Computed values

| Crystal | System | Theory | Remark | Result |
|---|---|---|---|---|
| amorphous SiO2 with 4.1 OH per nm² | band of the O-H stretch of hydrogen-bonded OH bonded to Si (one mode per cell) at the reacting site after the step O-H* + SiPh(OMe)3 → O-SiPh(OMe)2* + MeOH, 1.5 nm² cell | r²SCAN+rVV10 | not checked against measurements; one small patch, and a learned potential made the glass; the product may have lower forms | IR band intensity per simulation cell (electric field along the surface normal) 190 km/mol |
| otherwise H-covered Si(110) | band of the wag of SiH2 bonded to Ge and Si (one mode per cell) at the reacting site after the step Si2H6(g) → Si2H5* + H* (at two bonded surface atoms (bare Ge and bare Ge)), 1.3 nm² cell | GGA-PBEsol | not checked against measurements; the product may have lower forms; rough, from few k-points | sum of the two in-plane components of the infrared intensity per cell 290 km/mol |